First-principles data

With HSEsol, we obtain for the (10-10) facet of Ti$_3$Pd$_3$Ge$_2$Si (space group No. 189) (5.7 Å slab) an E$_{vac}$ − E$_F$ of 3.74 eV. Calculations on a 2D sheet of TiZrTaSe$_6$ (space group No. 146) (2-layer-thick film) with MGGAC yield an E$_{vac}$ − E$_F$ of 5.37 eV. With r²SCAN, we obtain for the (101) surface of SrFe2P2 (space group I4/mmm) (10.7 Å film) (remark: doubtful) an E$_{vac}$ − E$_F$ of 4.28 eV. With GGA-PBEsol, we obtain for the (100) facet of BaCuGa$_3$ (space group No. 107) (6.6 Å slab) an E$_{vac}$ − E$_F$ of 3.39 eV. Calculations on the (010) facet of TiV$_2$C$_2$ (space group No. 71) (8.0 Å slab) with LDA yield an E$_{vac}$ − E$_F$ of 4.40 eV. With r²SCAN, we obtain for the (001) facet of CaZn$_3$Ge$_2$ (space group No. 12) (13.5 Å slab) an E$_{vac}$ − E$_F$ of 2.96 eV. Calculations on Sn at the Sb position (SnSb) (site 1 of 4) in a sheet of ordered Sb$_2$Se$_{1.5}$Te$_{1.5}$ (Sn doping level: 12.5%) with WC (remark: doubtful) yield an E$_{vac}$ − E$_F$ of 5.07 eV. With GGA-PBEsol, we obtain for the (11-20) surface of TiVInC (space group P63mc) (6.1 Å film) an E$_{vac}$ − E$_F$ of 3.71 eV.